Calculated properties

Within GGA-PBE, the (101) surface of PdPb2 (space group I4/mcm) (6.8 Å film) is found to have a work function φ of 3.85 eV.
Within rVV10, a nanosheet of Cl4 Mn1 Zn1 (space group C2/m) (2 layers) is found to have a directional harmonic mean hole mass ⟨1/mh*⟩⁻¹ of 1.443 m₀ and a maximum site-projected spin moment of 4.352 μB.
A nanosheet of Mo1 S1 Te1 was studied in HSE (remark: doubtful), where its electron affinity χ equals 3.12 eV.
Within r2SCAN+rVV10, Ge1 Ni2 Y2(100) (space group Immm) (4.1 Å film) (remark: doubtful: it includes the strain energy of another functional's geometry) is found to have a surface energy per unit area of 1.55 J/m2.
O4 Ti1 V1 (space group Pmn21) was studied in HSE06+D3(BJ)-ATM, where its net magnetic moment μ equals 0.17 μB per atom.
Within r2SCAN+rVV10, a nanosheet of Hf1 S1 Se1 (space group P21/m) (1 layer) is found to have an IP of 6.12 eV.
Within r²SCAN, zinc-blende BeSe (space group F-43m) is found to have a V/N of 17.2 Å³/atom.
Within GGA-PBEsol, Fe1 Mn1 Ni1 Pt1(110) (space group P4mm) (11.4 Å film) is found to have an average distance from each atom to its closest neighbor of 2.467 Å, a z_max − z_min of the slab's atomic positions of 9.841 Å and a shortest interatomic distance of 2.349 Å.
Co3 Fe1 Mn4 Ti4 V4 (space group I4mm) was studied in SevenNet-0 (machine-learned potential), where its bulk modulus B0 equals 230 GPa.
The (11-20) surface of wurtzite GaP (space group P63mc) (7.7 Å film) was studied in GGA-PBE (remark: doubtful: it includes the strain energy of another functional's geometry), where its surface energy per unit area equals 0.68 J/m2. As measured, GaP (zinc-blende, F-43m) has a surface energy of 1.9 J/m² ((110) face).
A neutral Ge vacancy in rutile GeO2 (space group P42/mnm) (24-atom cell, O-rich) was studied in LDA (remark: doubtful: it includes the strain energy of another functional's geometry), where its formation energy E_f equals 6.02 eV.
The (100) surface of rutile SnO2 (space group P42/mnm) (7.2 Å film) was studied in RPBE, where its surface energy per unit area equals 0.85 J/m2.